## SiH3SiH2SiH2 adsorbed on the N(CH3)2-precovered Si-terminated Mo3Si(110) surface (3.7 N(CH3)2/nm²), 1.35 nm² cell
rev-vdW-DF2 results
remark: the layer rearranges into a higher form than its reference, and a lower one may exist; the search may have missed a lower arrangement of the layer
shortest bond from adsorbate Si to surface Si: 2.30 Å
minimum bond length from adsorbed-species silicon to surface molybdenum: 2.49 Å
minimum bond length from adsorbed-species hydrogen to surface molybdenum: 1.84 Å
max. Si-H bond length (adsorbate): 1.70 Å
longest Si-Si bond length in the adsorbate: 2.67 Å